Simulation summary

Mg2ScGa3O8 in Cm, Ge substituting for Ga (site 3 of 3), 1 in 6 by PET-OMat-S (machine-learned potential) → substitution energy 1.64 eV
trigonal Mg3Li2Au in P-3m1, trigonal by PBEsol → volumetric mass density 4.417 g cm⁻³, mean distance to the closest neighbouring atom 2.772 angstrom, lattice constant a 4.637 angstrom, length of lattice vector c 5.727 angstrom, mean interatomic distance between gold and its 8 nearest neighbouring atoms 2.843 angstrom, mean interatomic distance between lithium and its 8 nearest neighbouring atoms 2.852 angstrom